DFT results

Calculations on Au2Ni (space group I4/mmm) with DFT (LDA) yield a DOS within ~0.4 eV of EF of 1.224 states/eV per atom.
With GAM, we obtain for MoZrSi (space group Pnma) (biaxial ε∥ = -1%, (100) plane) a calculated bandgap energy of 0.0 eV.